Q: What does r2SCAN+U give for AlVO3 in R3c?
A: The largest atomic magnetic moment is 1.56 μ_B, the saturation magnetization is 0.50 T and the FM stabilisation energy against the most favourable competing order is 8.1 meV per magnetic atom.